First-principles data

crystal & space group & method & formation energy per atom [eV/atom] & experiment \\
\hline
Li$_2$WO$_4$-I & - & PBEsol & -2.28 & formation enthalpy = -1603.7 kJ/mol, or -2.3745 eV/atom (hexagonal, 298 K) \\
Sr2Ag2ZrSe4S & Cm & HSE06 & -1.41 & - \\